An O atom (neighbours Ga at 1.82 Å (which has 4 O), Zn at 1.95 Å (4 O), Zn at 1.97 Å (4 O); 5.86 Å from the defect) at an O vacancy (charge +1; the missing O was bonded to 2 Ga and 1 Zn; nearest metals Ga at 1.1 Å, Zn at 2.1 Å, Ga at 2.8 Å, Ga at 3.0 Å and Ga at 3.2 Å) in amorphous form of InGaZnO4 was studied in LAK on r²SCAN geometries (remark: a learned potential made the glass; this form is never the stable one in HSE06), where its s contribution to the local spin moment in the PAW sphere equals 0.006 electrons and its p-projected spin density integrated over the atomic PAW sphere equals 0.049 electrons. Within HSE06 on r²SCAN geometries, a Zn atom (neighbours O at 1.89, 1.89, 1.97 and 2.27 Å; nearest metal Zn at 2.52 Å; 2.69 Å from the defect) at an O vacancy (charge +1; the missing O was bonded to 1 Ga and 3 Zn; nearest metals Ga at 1.7 Å, Zn at 1.9 Å, Zn at 2.2 Å, Zn at 2.7 Å and Zn at 3.3 Å) in non-crystalline Ga-Zn oxide of metal composition Ga:Zn = 1:5 (remark: a learned potential made the glass; the structure isn't a minimum in HSE06; this form is never the stable one in HSE06) is found to have a s contribution to the local spin moment in the PAW sphere of -0.001 electrons, a p-projected spin density integrated over the atomic PAW sphere of -0.001 electrons and a d-orbital spin population in the atom's PAW sphere of 0.002 electrons. Within HSE06 on r²SCAN geometries, a Ga atom (neighbours O at 1.85, 1.88, 1.90 and 2.01 Å; H at 1.84 Å; nearest metal In at 3.05 Å; 1.84 Å from the defect) at interstitial H (charge 0; as H on metal; nearest metals Ga at 1.8 Å, In at 2.0 Å, Zn at 2.4 Å, In at 2.5 Å and Ga at 2.8 Å) in amorphous indium gallium zinc oxide with an atomic ratio of In:Ga:Zn = 3:2:1 (remark: a learned potential made the glass; the structure isn't a minimum in HSE06; this form is never the stable one in HSE06) is found to have a s contribution to the local spin moment in the PAW sphere of -0.006 electrons, a p-projected spin density integrated over the atomic PAW sphere of -0.004 electrons and a d-orbital spin population in the atom's PAW sphere of 0.011 electrons. Within HSE06 on r²SCAN geometries, an O atom (neighbours Zn at 1.88 Å (which has 4 O), Zn at 1.94 Å (4 O), Zn at 2.00 Å (4 O), In at 2.20 Å (6 O); 2.39 Å from the defect) at interstitial H (charge 0; as H on metal; nearest metals Zn at 1.7 Å, In at 2.3 Å, In at 2.5 Å, In at 3.1 Å and Zn at 3.2 Å) in amorphous indium gallium zinc oxide with an atomic ratio of In:Ga:Zn = 5:1:6 (remark: a learned potential made the glass; the structure isn't a minimum in HSE06; this form is never the stable one in HSE06) is found to have a s contribution to the local spin moment in the PAW sphere of 0.004 electrons and a p-projected spin density integrated over the atomic PAW sphere of 0.094 electrons. An O atom (neighbours Ga at 1.83 Å (which has 4 O), Zn at 1.93 Å (3 O), In at 2.07 Å (5 O); 3.49 Å from the defect) at an O vacancy holding one H (charge 0; as H on metal; the missing O was bonded to 1 In, 1 Ga and 2 Zn; nearest metals Zn at 1.7 Å, Zn at 1.9 Å, Ga at 2.2 Å, In at 2.3 Å and Zn at 2.8 Å) in amorphous In-Ga-Zn oxide (In:Ga:Zn = 1:3:6) was studied in HSE06 on r²SCAN geometries (remark: a learned potential made the glass; it may ionize in a larger cell; this form is never the stable one in HSE06), where its s contribution to the local spin moment in the PAW sphere equals 0.003 electrons and its p-projected spin density integrated over the atomic PAW sphere equals 0.029 electrons. An O atom (neighbours Ga at 1.85 Å (which has 4 O), Ga at 1.94 Å (4 O), Ga at 1.98 Å (5 O); 3.49 Å from the defect) at an O vacancy (charge +1; the missing O was bonded to 3 Ga; nearest metals Ga at 1.9 Å, Ga at 2.3 Å, Ga at 2.9 Å, Ga at 3.2 Å and Ga at 3.5 Å) in amorphous Ga2O3 was studied in r²SCAN (remark: a learned potential made the glass; this form is never the stable one in HSE06), where its s contribution to the local spin moment in the PAW sphere equals 0.005 electrons and its p-projected spin density integrated over the atomic PAW sphere equals 0.045 electrons. Within r²SCAN, an O atom (neighbours Ga at 1.88 Å (which has 4 O), Zn at 2.00 Å (4 O), In at 2.10 Å (4 O), Zn at 2.21 Å (5 O); 3.78 Å from the defect) at an O vacancy (charge +1; the missing O was bonded to 2 In and 2 Zn; nearest metals In at 2.0 Å, Zn at 2.0 Å, In at 2.5 Å, Zn at 2.6 Å and Zn at 3.5 Å) in amorphous indium gallium zinc oxide with an atomic ratio of In:Ga:Zn = 1:1:2 (remark: a learned potential made the glass; this form is never the stable one in HSE06) is found to have a s contribution to the local spin moment in the PAW sphere of 0.003 electrons and a p-projected spin density integrated over the atomic PAW sphere of 0.040 electrons. An O atom (neighbours Ga at 1.83 Å (which has 4 O), Ga at 1.87 Å (4 O), Zn at 2.02 Å (4 O); 1.45 Å from the defect) at an O vacancy (charge +1; the missing O was bonded to 2 Ga and 1 Zn; nearest metals Ga at 1.6 Å, Zn at 1.9 Å, Ga at 2.5 Å, Ga at 3.0 Å and In at 3.5 Å) in amorphous indium gallium zinc oxide with an atomic ratio of In:Ga:Zn = 1:3:2 was studied in LAK on r²SCAN geometries (remark: a learned potential made the glass; it may ionize in a larger cell; this form is never the stable one in HSE06), where its s contribution to the local spin moment in the PAW sphere equals 0.012 electrons and its p-projected spin density integrated over the atomic PAW sphere equals 0.046 electrons. Within HSE06 on r²SCAN geometries, an In atom (neighbours O at 2.08, 2.15, 2.17, 2.19, 2.21 and 2.28 Å; nearest metal Ga at 3.00 Å; 4.9 Å from the defect) at an O vacancy (charge +1; the missing O was bonded to 1 In, 1 Ga and 1 Zn; nearest metals Ga at 1.9 Å, In at 2.1 Å, Zn at 2.1 Å, Zn at 3.4 Å and Ga at 3.5 Å) in amorphous indium gallium zinc oxide with an atomic ratio of In:Ga:Zn = 1:2:1 (remark: a learned potential made the glass; this form is never the stable one in HSE06) is found to have a s contribution to the local spin moment in the PAW sphere of 0.004 electrons, a p-projected spin density integrated over the atomic PAW sphere of 0.003 electrons and a d-orbital spin population in the atom's PAW sphere of 0.002 electrons. An H atom (neighbours Zn at 1.69 Å (which has 4 O), Zn at 1.80 Å (4 O); nearest O at 2.32 and 2.52 Å) at interstitial H (charge 0; as H on metal; nearest metals Zn at 1.7 Å, Zn at 1.8 Å, Zn at 2.9 Å, In at 3.1 Å and Zn at 3.2 Å) in non-crystalline In-Zn oxide of metal composition In:Zn = 1:2 was studied in LAK on r²SCAN geometries (remark: a learned potential made the glass; this form is never the stable one in HSE06), where its s contribution to the local spin moment in the PAW sphere equals 0.128 electrons. A Ga atom (neighbours O at 1.83, 1.84 and 1.91 Å; H at 1.73 Å; nearest metal Zn at 2.76 Å; 1.73 Å from the defect) at an O vacancy holding one H (charge 0; as H on metal; the missing O was bonded to 2 Ga and 1 Zn; nearest metals Ga at 1.8 Å, Ga at 2.0 Å, Zn at 2.4 Å, Ga at 3.6 Å and Ga at 3.7 Å) in non-crystalline Ga-Zn oxide of metal composition Ga:Zn = 1:1 was studied in LAK on r²SCAN geometries (remark: a learned potential made the glass; this form is never the stable one in HSE06), where its s contribution to the local spin moment in the PAW sphere equals 0.004 electrons, its p-projected spin density integrated over the atomic PAW sphere equals 0.015 electrons and its d-orbital spin population in the atom's PAW sphere equals 0.016 electrons. Within r²SCAN, an In atom (neighbours O at 2.07, 2.07, 2.09, 2.12 and 2.50 Å; nearest metal Zn at 3.13 Å; 3.57 Å from the defect) at interstitial H (charge 0; as H on metal; nearest metals Zn at 1.7 Å, Zn at 1.7 Å, Zn at 2.6 Å, Zn at 2.8 Å and Zn at 2.9 Å) in non-crystalline In-Zn oxide of metal composition In:Zn = 1:5 (remark: a learned potential made the glass; this form is never the stable one in HSE06) is found to have a s contribution to the local spin moment in the PAW sphere of -0.001 electrons, a p-projected spin density integrated over the atomic PAW sphere of -0.001 electrons and a d-orbital spin population in the atom's PAW sphere of 0.001 electrons. Within HSE06 on r²SCAN geometries, an H atom (neighbours Ga at 1.69 Å (which has 3 O), Zn at 1.75 Å (3 O); nearest O at 2.65 and 2.75 Å) at an O vacancy holding one H (charge 0; as H on metal; the missing O was bonded to 1 Ga and 2 Zn; nearest metals Ga at 1.8 Å, Zn at 1.9 Å, Zn at 2.1 Å, Zn at 3.0 Å and Ga at 3.4 Å) in amorphous Ga-Zn oxide (Ga:Zn = 1:2) (remark: a learned potential made the glass; this form is never the stable one in HSE06) is found to have a s contribution to the local spin moment in the PAW sphere of 0.000 electrons. Within LAK on r²SCAN geometries, an In atom (neighbours O at 2.09, 2.18, 2.19, 2.21, 2.22 and 2.42 Å; nearest metal Ga at 3.15 Å; 4.11 Å from the defect) at an O vacancy holding one H (charge 0; as H on metal; the missing O was bonded to 2 In and 1 Ga; nearest metals Ga at 1.8 Å, In at 2.3 Å, In at 2.6 Å, In at 3.7 Å and In at 3.7 Å) in non-crystalline In-Ga oxide of metal composition In:Ga = 1:1 (remark: a learned potential made the glass; it may ionize in a larger cell; this form is never the stable one in HSE06) is found to have a s contribution to the local spin moment in the PAW sphere of 0.004 electrons, a p-projected spin density integrated over the atomic PAW sphere of 0.002 electrons and a d-orbital spin population in the atom's PAW sphere of 0.000 electrons. Within HSE06 on r²SCAN geometries, a Zn atom (neighbours O at 1.88, 1.90, 2.06 and 2.09 Å; H at 2.04 Å; nearest metal Zn at 2.76 Å; 2.04 Å from the defect) at interstitial H (charge 0; as H on metal; nearest metals Zn at 1.7 Å, Zn at 2.0 Å, In at 2.9 Å, In at 3.0 Å and In at 3.2 Å) in amorphous indium gallium zinc oxide with an atomic ratio of In:Ga:Zn = 3:1:1 (remark: a learned potential made the glass; the structure isn't a minimum in HSE06; this form is never the stable one in HSE06) is found to have a s contribution to the local spin moment in the PAW sphere of -0.006 electrons, a p-projected spin density integrated over the atomic PAW sphere of -0.003 electrons and a d-orbital spin population in the atom's PAW sphere of 0.016 electrons. Within r²SCAN, an O atom (neighbours Ga at 1.84 Å (which has 4 O), Ga at 1.87 Å (4 O), Ga at 2.13 Å (4 O); 4.8 Å from the defect) at an O vacancy holding one H (charge 0; as H on metal; the missing O was bonded to 3 Ga; nearest metals Ga at 1.5 Å, Ga at 2.0 Å, Ga at 2.7 Å, Zn at 2.8 Å and Zn at 3.4 Å) in amorphous Ga-Zn oxide (Ga:Zn = 2:1) (remark: a learned potential made the glass; this form is never the stable one in HSE06) is found to have a s contribution to the local spin moment in the PAW sphere of 0.017 electrons and a p-projected spin density integrated over the atomic PAW sphere of 0.061 electrons. Within LAK on r²SCAN geometries, a Ga atom (neighbours O at 1.85, 1.87 and 1.89 Å; nearest metal In at 2.91 Å; 1.8 Å from the defect) with the most spin in its sphere at an O vacancy (charge +1; the missing O was bonded to 1 In and 2 Ga; nearest metals Ga at 1.8 Å, Ga at 2.0 Å, In at 2.3 Å, In at 3.3 Å and Ga at 3.5 Å) in non-crystalline In-Ga oxide of metal composition In:Ga = 1:2 (remark: a learned potential made the glass; it may ionize in a larger cell; this form is never the stable one in HSE06) is found to have a s contribution to the local spin moment in the PAW sphere of 0.131 electrons, a p-projected spin density integrated over the atomic PAW sphere of 0.096 electrons and a d-orbital spin population in the atom's PAW sphere of -0.001 electrons. Within HSE06 on r²SCAN geometries, an In atom (neighbours O at 2.00, 2.08, 2.08, 2.09 and 2.64 Å; nearest metal Ga at 3.10 Å; 6.16 Å from the defect) at an O vacancy (charge +1; the missing O was bonded to 3 Ga; nearest metals Ga at 1.7 Å, Ga at 2.7 Å, Ga at 2.7 Å, Ga at 3.2 Å and Ga at 3.3 Å) in amorphous In-Ga oxide (In:Ga = 1:5) (remark: a learned potential made the glass; this form is never the stable one in HSE06) is found to have a s contribution to the local spin moment in the PAW sphere of 0.001 electrons, a p-projected spin density integrated over the atomic PAW sphere of 0.000 electrons and a d-orbital spin population in the atom's PAW sphere of 0.000 electrons. Within HSE06 on r²SCAN geometries, an H atom (neighbours Zn at 1.80 Å (which has 4 O), In at 2.29 Å (5 O), In at 2.41 Å (4 O); nearest O at 2.33 and 2.47 Å) with the most spin in its sphere at an O vacancy holding two H (charge +1; as two H on metals; the missing O was bonded to 3 In and 1 Zn; nearest metals In at 2.2 Å, In at 2.2 Å, In at 2.5 Å, Zn at 2.6 Å and In at 3.3 Å) in amorphous In-Zn oxide (In:Zn = 2:1) (remark: a learned potential made the glass; the structure isn't a minimum in HSE06; this form is never the stable one in HSE06) is found to have a s contribution to the local spin moment in the PAW sphere of 0.238 electrons. Within HSE06 on r²SCAN geometries, an O atom (neighbours Zn at 2.00 Å (which has 4 O), Zn at 2.05 Å (4 O), In at 2.11 Å (5 O), In at 2.20 Å (5 O); 2.52 Å from the defect) at interstitial H (charge 0; as H on metal; nearest metals Zn at 1.9 Å, In at 2.1 Å, In at 2.4 Å, Zn at 2.8 Å and In at 3.3 Å) in amorphous indium gallium zinc oxide with an atomic ratio of In:Ga:Zn = 3:1:2 (remark: a learned potential made the glass; the structure isn't a minimum in HSE06; this form is never the stable one in HSE06) is found to have a s contribution to the local spin moment in the PAW sphere of 0.004 electrons and a p-projected spin density integrated over the atomic PAW sphere of 0.098 electrons. An O atom (neighbours Ga at 1.83 Å (which has 5 O), Zn at 1.94 Å (4 O), Zn at 2.04 Å (5 O); 2.35 Å from the defect) at an O vacancy holding two H (charge +1; as two H on metals; the missing O was bonded to 3 Ga and 1 Zn; nearest metals Ga at 1.8 Å, Ga at 2.0 Å, Ga at 2.4 Å, Zn at 2.5 Å and Ga at 3.5 Å) in amorphous indium gallium zinc oxide with an atomic ratio of In:Ga:Zn = 1:4:1 was studied in HSE06 on r²SCAN geometries (remark: a learned potential made the glass; the structure isn't a minimum in HSE06; this form is never the stable one in HSE06), where its s contribution to the local spin moment in the PAW sphere equals 0.003 electrons and its p-projected spin density integrated over the atomic PAW sphere equals 0.056 electrons. An In atom (neighbours O at 2.04, 2.10, 2.10 and 2.32 Å; nearest metal In at 3.16 Å; 1.62 Å from the defect) at an O vacancy holding one H (charge 0; as H on metal; the missing O was bonded to 3 In; nearest metals In at 1.6 Å, In at 2.1 Å, In at 2.4 Å, In at 3.1 Å and In at 3.8 Å) in amorphous form of In2O3 was studied in LAK on r²SCAN geometries (remark: a learned potential made the glass; this form is never the stable one in HSE06), where its s contribution to the local spin moment in the PAW sphere equals 0.044 electrons, its p-projected spin density integrated over the atomic PAW sphere equals 0.045 electrons and its d-orbital spin population in the atom's PAW sphere equals 0.010 electrons. Within r²SCAN, a Ga atom (neighbours O at 1.86, 1.92, 1.92, 2.04 and 2.13 Å; nearest metal Ga at 3.01 Å; 4.83 Å from the defect) at an O vacancy holding two H (charge +1; as H2; the missing O was bonded to 3 Ga; nearest metals Ga at 1.7 Å, Ga at 2.6 Å, Ga at 2.8 Å, Ga at 2.9 Å and Ga at 3.4 Å) in non-crystalline Ga-Zn oxide of metal composition Ga:Zn = 5:1 (remark: a learned potential made the glass; this form is never the stable one in HSE06) is found to have a s contribution to the local spin moment in the PAW sphere of 0.004 electrons, a p-projected spin density integrated over the atomic PAW sphere of 0.002 electrons and a d-orbital spin population in the atom's PAW sphere of 0.001 electrons. Within HSE06 on r²SCAN geometries, an O atom (neighbours Ga at 1.85 Å (which has 4 O), Zn at 1.94 Å (4 O), In at 2.31 Å (7 O), In at 2.48 Å (6 O); 2.56 Å from the defect) at interstitial H (charge 0; as H on metal; nearest metals Zn at 1.7 Å, Zn at 2.8 Å, Ga at 2.9 Å, In at 3.2 Å and In at 3.3 Å) in amorphous indium gallium zinc oxide with an atomic ratio of In:Ga:Zn = 2:1:2 (remark: a learned potential made the glass; the structure isn't a minimum in HSE06; this form is never the stable one in HSE06) is found to have a s contribution to the local spin moment in the PAW sphere of 0.004 electrons and a p-projected spin density integrated over the atomic PAW sphere of 0.087 electrons.